Computed values

HSE06+SOC run on Ba3SrMo4O16 (space group P1), electrons finished: 300 K Seebeck coefficient when doped to 1e+21 carriers per cubic centimeter = -79 μV K⁻¹
r2SCAN+SOC run on CsHoS2 (space group R-3m), holes finished: 300 K Seebeck coefficient when doped to 1e+21 carriers per cubic centimeter = 73 μV K⁻¹
HSE06+SOC run on antifluorite dimagnesium plumbide, holes finished: 300 K Seebeck coefficient when doped to 1e+18 carriers per cubic centimeter = -45 μV K⁻¹, 300 K Seebeck coefficient when doped to 1e+19 carriers per cubic centimeter = -43 μV K⁻¹, 300 K Seebeck coefficient when doped to 1e+20 carriers per cubic centimeter = -14 μV K⁻¹
r2SCAN+SOC run on O6 Te1 Y2 (space group P212121, #19), conduction electrons finished: 300 K Seebeck coefficient when doped to 1e+21 carriers per cubic centimeter = -12 μV K⁻¹